Calculated properties

DFT (PBEsol) predicts that TaWV2Ge2 (P4mm) (remark: doubtful: the cell and its end members may not have kept one structure) has an energy of mixing from TaVGe and WVGe in the P4/nmm structure of 5.228 meV/atom.